Calculated properties

Compound; Case; Method; Remark; ¹⁷O quadrupole coupling constant (C_Q) [MHz]
glassy InGaZnO₄; O atom (bonded to 2 In and 1 Ga at 1.83 to 2.06 Å), defect-free, melt-quenched sample 5; HSE06 on r2SCAN geometries; "such values missed their lab check; a learned potential made the glass"; 5.69